SrVAsO6 [#149] / r²SCAN+rVV10 / volume per atom 12.5 Å3/atom
Ir4Cu3 intermetallic [#146], at 5 GPa / r²SCAN / lowest optical phonon frequency at Γ (imaginary shown as negative) 103.6 cm⁻¹
Sb2Te3 [#11] / HSE06 / theoretical minimum vertical band gap 0.636 eV
ordered In0.8Ga0.2P0.6As0.4 [#160] / r²SCAN / cell length a 4.170 Å / lattice constant c 51.25 Å / D_calc 4.982 g/cm^3 / average nearest-neighbor distance 2.531 Å / shortest Ga–neighbor distance in the first coordination shell 2.448 Å / longest center-to-vertex distance in the Ga coordination polyhedron 2.502 Å
cesium scandium oxide CsScO2 [#166] / SG4 / volume per atom 15.8 Å3/atom
wurtzite CdS [P63mc], -2% uniaxial strain along [0001] / r²SCAN / lowest optical phonon frequency at Γ (imaginary shown as negative) 41.92 cm⁻¹ / ⟨ε_∞⟩ 5.397 / n_avg (long-wavelength limit, mean over directions) 2.323; vs observed: unstrained CdS (greenockite, P63mc): refractive index = 2.5; unstrained CdS (hexagonal, P63mc): electronic permittivity = 5.3 (298 K)
Al5AsSb4 [R3m], at 1.5 GPa / GGA-PBEsol / lowest optical phonon frequency at Γ (imaginary shown as negative) 36.42 cm⁻¹ / average lattice thermal conductivity at 300 K 24.54 W/m-K / κ_L perpendicular to c at 300 K 26.20 W/m-K / orientation-averaged phonon thermal conductivity at 300 K for isotopically pure material 24.88 W/m-K
barium magnesium arsenide Ba3Mg2As4 [#12] / r²SCANh / theoretical energy gap 0.34 eV
φ-AgIn2 [#140], -2% biaxial strain in the (001) plane / r²SCAN (remark: doubtful: the k-mesh, or the interpolation on it, may be too coarse) / cell length a 6.716 Å / lattice constant c 5.860 Å / shortest Ag–neighbor distance in the first coordination shell 2.926 Å / longest center-to-vertex distance in the Ag coordination polyhedron 2.930 Å / strain perpendicular to the (001) plane 2.178 %; vs observed: unstrained AgIn2 (CuAl2 type, I4/mcm): a = 6.883, c = 5.615 Å
strontium gold phosphide SrAuP [#187] / PET-OMAD-S (machine-learned potential) / Voigt–Reuss–Hill shear modulus 36.53 GPa / Young's modulus (Voigt–Reuss–Hill average) 92.86 GPa / C11 146.2 GPa / C12 57.94 GPa / C13 36.04 GPa / C33 85.45 GPa
Nb3W2 intermetallic [#139] / HSE06 (remark: without LO-TO splitting) / highest optical phonon frequency at Γ 253 cm⁻¹
strontium barium zinc nitride SrBaZnN2 [#107] / PBEsol+D3(BJ) / theoretical energy gap 0.67 eV
Nb2Al intermetallic [#139], on the lattice of Nb2In / r²SCAN / average nearest-neighbor distance 2.895 Å / average Al-site bond length (10 nearest neighbors) 3.002 Å
L12 CrPd3 / rVV10+SOC (remark: not the ground state) / electronic density of states near the Fermi level (within about 0.2 eV) 1.380 states/eV per atom / maximum local spin moment 2.853 Bohr magnetons / magnitude of the largest atomic orbital magnetic moment 0.031 Bohr magnetons
ordered Mg0.4Cd0.6Se0.4S0.6 [#8] / WC (remark: doubtful: it includes the strain energy of another functional's geometry) / mixing enthalpy with respect to Cm Mg2Cd3Se5 and Cm Mg2Cd3S5 3.257 meV atom⁻¹
Sr2SnSiO6 [P21] / GGA-PBEsol / E_f -2.58 eV atom⁻¹
ScRhFeCd intermetallic [#216] / HISS (remark: doubtful: the run may have ended in a false, metastable or unconverged electronic or spin state; without LO-TO splitting) / highest optical phonon frequency at Γ 245 cm⁻¹
RhCu intermetallic [#99] / r²SCAN / phonon-induced electrical resistivity parallel to the basal plane at 300 K 15.59 μΩ cm / c-axis resistivity due to electron-phonon scattering at 300 K 22.17 μΩ cm / electron-phonon coupling constant λ 0.357 / conduction-electron mean free path at 300 K 5.269 nm
Zn2HfO4 [C2/m] / PBEsol on HSE06 bands with spin–orbit coupling / 300 K electron mobility averaged over x, y and z 136.2 cm2/V·s
LaRh2Si2N [#139] / r²SCAN / electronic density of states near the Fermi level (within about 0.2 eV) 0.335 states/eV per atom
Na3Li3TePo2 [#44], +2.25% uniaxial strain along [001] / GGA-PBEsol / strain-induced change in total energy 1.259 meV atom⁻¹ / stress along the uniaxial loading direction (positive for tension) 0.625 GPa
LaYGa2Zn2 intermetallic [#164] / GGA-PBEsol / electronic density of states near the Fermi level (within about 0.2 eV) 0.548 states/eV per atom / Voigt–Reuss–Hill shear modulus 53.62 GPa / Young's modulus (Voigt–Reuss–Hill average) 130.2 GPa / C11 164.2 GPa / C12 38.04 GPa / C13 48.67 GPa
MoGe [Pm-3m], on the lattice of MoSi / PET-OMat-S (machine-learned potential) (remark: without LO-TO splitting) / highest optical phonon frequency at Γ 232 cm⁻¹
tin germanide SnGe5 [#44] / SevenNet-0 (machine-learned potential) / lowest optical phonon frequency at Γ (imaginary shown as negative) 50.53 cm⁻¹
zirconium niobium gallium carbide ZrNbGaC [#186] / GGA-PBEsol / volume per atom 15.2 Å3/atom
AuAlSe2 [P42/m] / PET-OMAD-S (machine-learned potential) / C11 19.77 GPa / C12 11.69 GPa / C13 6.92 GPa / C33 53.45 GPa / C44 -0.33 GPa
NaScS2O8 [P-3m1] / r²SCAN (remark: doubtful) / hole conductivity effective mass (directional harmonic mean) 3.903 m_e
Mo3Al5 intermetallic [#65] / PET-OMAD-S (machine-learned potential) / volume per atom 14.8 Å3/atom
FrRb3Br4 [Cmmm] / PET-MAD-S 1.6 (machine-learned potential) / lowest optical phonon frequency at Γ (imaginary shown as negative) 27.57 cm⁻¹
epsilon-Cu3Sn [#59], +3% shear strain between [010] and [100] / r²SCAN (remark: without LO-TO splitting) / highest optical phonon frequency at Γ 221 cm⁻¹
KLi2Ag2NBr2 [R-3m] / OFR2 (remark: doubtful: it includes the strain energy of another functional's geometry) / E_f -0.57 eV atom⁻¹
potassium indium chloride K2InCl5 [#5] / r²SCAN+D4 / static relative permittivity 4.5